A C atom (in C12H33HfN4; bonded to 3 H and C; C-C 1.53 Å; one of 3 alike) of reacted Hf(NEtMe)4 (turned into C12H33HfN4 (with H from the slab, on O)) on α-SiO2(0001) (quartz) with 9.7 geminal Si–OH groups per nm² (coverage 0.70 per nm²) was studied in r2SCAN+rVV10 (remark: other products may be lower), where its bond length C-H equals 1.09 Å and its height above the adsorbate-free surface's top heavy atom equals 6.5 Å.

A C atom (in CH3O; bonded to 3 H and O) of reacted MeOH (split into CH3O (on Mo) and H (on Mo)) on bare Mo(110) (coverage 0.89 per nm²) was studied in r2SCAN+rVV10 (remark: other products may be lower), where its bond length C-H equals 1.09 Å, its bond length C-O equals 1.44 Å and its height above the adsorbate-free surface's top heavy atom equals 2.9 Å.

A C atom (bonded to H and 2 C, and to Ru of the surface) of intact adsorbed hexafluoroacetylacetone (enol) on uncovered (0001) face of ruthenium (coverage 0.99 per nm²) was studied in r2SCAN+rVV10, where its bond length C-H equals 1.09 Å, its shortest bond length C-C equals 1.44 Å, its longest bond length C-C equals 1.47 Å, its bond length C-Ru (to the surface) equals 2.25 Å and its height above the adsorbate-free surface's top heavy atom equals 2.1 Å.